DFT results

compound & symmetry & system & method & mean atomic volume [A^3/atom] \\
\hline
thallium yttrium bismuth sulfide (Tl₂YBiS₄) & Cmmm & P2/m configuration, 62% heteroatomic pairs & PET-OMAD-S (machine-learned potential) & 24.5 \\
NbWS₂Se₂ & Pm & biaxially strained by +1.6% in the (001) plane & r2SCAN+D3(BJ) & 20.5 \\